{"compound": "glassy InGaZnO4", "system": "O atom (bonded to 2 In and 1 Ga; 3.94 Å from the defect) at an O vacancy (charge 0; the missing O was bonded to 2 In and 1 Zn; nearest metals In at 1.8 Å, In at 1.8 Å, Zn at 2.9 Å, Zn at 3.4 Å and Ga at 3.6 Å)", "method": "LAK on r²SCAN geometries", "remark": "such values missed their lab check; a learned potential made the glass", "quadrupole coupling C_Q of ¹⁷O [MHz]": 4.94}
{"compound": "In-Ga-O in the amorphous phase (In:Ga at. ratio 2:1)", "system": "O atom (bonded to 2 In and 1 Ga; 2.92 Å from the defect) at interstitial H (charge -1; as a hydroxyl; nearest metals In at 2.4 Å, In at 2.5 Å, In at 2.6 Å, Ga at 2.8 Å and In at 3.1 Å)", "method": "HSE06 on r²SCAN geometries", "remark": "such values missed their lab check; a learned potential made the glass; the structure isn't a minimum in HSE06; it may ionize in a larger cell; metals trap two of the electrons, and in HSE06 such forms are almost never as stable as charge +1", "quadrupole coupling C_Q of ¹⁷O [MHz]": 3.80}
{"compound": "amorphous In-Zn oxide (In:Zn = 1:3)", "system": "O atom (bonded to 1 In and 3 Zn; 3.33 Å from the defect) at interstitial H (charge +1; as a hydroxyl; nearest metals Zn at 2.4 Å, Zn at 2.4 Å, Zn at 2.5 Å, Zn at 2.9 Å and Zn at 2.9 Å)", "method": "DFT (r2SCAN)", "remark": "such values missed their lab check; a learned potential made the glass", "quadrupole coupling C_Q of ¹⁷O [MHz]": 2.30, "field-gradient asymmetry η": 0.57}
{"compound": "amorphous InGaZnO_x (In/Ga/Zn molar ratio 1/4/1)", "system": "O atom (bonded to 1 In and 2 Ga; 3.95 Å from the defect) at interstitial H (charge +1; as a hydroxyl; nearest metals Ga at 2.5 Å, Ga at 2.5 Å, Ga at 2.7 Å, Ga at 2.7 Å and Ga at 2.8 Å)", "method": "LAK on r²SCAN geometries", "remark": "such values missed their lab check; a learned potential made the glass", "quadrupole coupling C_Q of ¹⁷O [MHz]": 5.08}
{"compound": "amorphous In-Ga-Zn oxide (In:Ga:Zn = 1:1:2)", "system": "O atom (bonded to 3 In; 3.09 Å from the defect) at an O vacancy holding one H (charge +1; as H on metal; the missing O was bonded to 1 In, 1 Ga and 2 Zn; nearest metals Zn at 1.9 Å, Zn at 1.9 Å, In at 2.3 Å, Ga at 2.9 Å and Ga at 3.6 Å)", "method": "HSE06 on r²SCAN geometries", "remark": "such values missed their lab check; a learned potential made the glass", "quadrupole coupling C_Q of ¹⁷O [MHz]": 3.18}
{"compound": "glassy In2O3", "system": "O atom (bonded to 4 In; 3.28 Å from the defect) at an O vacancy holding two H (charge +2; as one H on metal and a hydroxyl; the missing O was bonded to 4 In; nearest metals In at 2.0 Å, In at 2.3 Å, In at 2.4 Å, In at 3.0 Å and In at 3.7 Å)", "method": "LAK on r²SCAN geometries", "remark": "such values missed their lab check; a learned potential made the glass", "quadrupole coupling C_Q of ¹⁷O [MHz]": 3.26}
{"compound": "amorphous In-Ga-Zn oxide (In:Ga:Zn = 4:2:3)", "system": "O atom (bonded to 2 In, 1 Ga and 1 Zn; 3.91 Å from the defect) at an O vacancy (charge 0; the missing O was bonded to 2 In and 1 Ga; nearest metals Ga at 1.6 Å, In at 1.8 Å, In at 1.9 Å, In at 3.1 Å and Ga at 3.3 Å)", "method": "LAK on r²SCAN geometries", "remark": "such values missed their lab check; a learned potential made the glass", "quadrupole coupling C_Q of ¹⁷O [MHz]": 2.21}
{"compound": "In-Ga-O in the amorphous phase (In:Ga at. ratio 1:1)", "system": "O atom (neighbours In at 2.09 Å (which has 6 O), In at 2.11 Å (6 O), In at 2.24 Å (5 O), In at 2.26 Å (6 O); 3.19 Å from the defect) at an O vacancy (charge +2; the missing O was bonded to 1 In and 2 Ga; nearest metals Ga at 1.9 Å, In at 2.5 Å, Ga at 2.7 Å, In at 3.4 Å and Ga at 3.5 Å)", "method": "HSE06 on r²SCAN geometries", "remark": "such values missed their lab check; a learned potential made the glass; includes a lasting rearrangement of the glass; the sign means little, as η is near 1", "quadrupole coupling C_Q of ¹⁷O [MHz]": 3.17, "field-gradient asymmetry η": 0.93}
{"compound": "Ga-Zn-O in the amorphous phase (Ga:Zn at. ratio 1:1)", "system": "O atom (bonded to 2 Ga and 1 Zn at 1.83 to 2.02 Å), quenched sample no. 2, free of defects", "method": "DFT (r2SCAN)", "remark": "such values missed their lab check; a learned potential made the glass", "quadrupole coupling C_Q of ¹⁷O [MHz]": 4.53, "field-gradient asymmetry η": 0.19}
{"compound": "amorphous InGaZnO_x (In/Ga/Zn molar ratio 3/1/2)", "system": "O atom (bonded to 3 In and 1 Zn; 3.89 Å from the defect) at interstitial H (charge +1; as a hydroxyl; nearest metals Zn at 2.3 Å, Zn at 2.4 Å, In at 2.6 Å, In at 2.6 Å and In at 2.8 Å)", "method": "HSE06 on r²SCAN geometries", "remark": "such values missed their lab check; a learned potential made the glass", "quadrupole coupling C_Q of ¹⁷O [MHz]": -2.26}
{"compound": "amorphous InGaZnO_x (In/Ga/Zn molar ratio 1/3/2)", "system": "O atom (bonded to 1 Ga and 3 Zn; to 1 Ga and 2 Zn without the defect; 3.37 Å from the defect) at an O vacancy holding one H (charge -1; as H on metal; the missing O was bonded to 1 Ga and 3 Zn; nearest metals Ga at 1.6 Å, Zn at 1.6 Å, Ga at 2.0 Å, Ga at 3.2 Å and Ga at 3.3 Å)", "method": "DFT (r2SCAN)", "remark": "such values missed their lab check; a learned potential made the glass; it may ionize in a larger cell; metals trap two of the electrons, and in HSE06 such forms are almost never as stable as charge +1", "quadrupole coupling C_Q of ¹⁷O [MHz]": -4.07, "field-gradient asymmetry η": 0.36}
{"compound": "amorphous In-Ga-Zn oxide (In:Ga:Zn = 5:1:6)", "system": "O atom (bonded to 2 In, 1 Ga and 1 Zn; 2.86 Å from the defect) at an O vacancy holding two H (charge 0; as two H on metals; the missing O was bonded to 1 In, 1 Ga and 1 Zn; nearest metals Zn at 1.9 Å, Ga at 1.9 Å, In at 2.3 Å, Zn at 3.4 Å and Zn at 3.5 Å)", "method": "HSE06 on r²SCAN geometries", "remark": "such values missed their lab check; a learned potential made the glass", "quadrupole coupling C_Q of ¹⁷O [MHz]": 2.94}